| formula | theory | remark | reaction threshold energy from thermochemistry at 0 K [eV] |
|---|---|---|---|
| gas-phase ion-pair formation e⁻ + SiF2(NHtBu) → SiF(NHtBu)⁺ + F⁻ + e⁻ | r2SCAN-D4//ωB97X-D3(BJ) | not checked against measurements | 9.87 |